ZrAuIn (P63/mmc), neutral In vacancy, 36-atom cell, from the pure elements by HSE (remark: doubtful: it includes the strain energy of another functional's geometry) -> defect formation enthalpy ΔHf 1.18 eV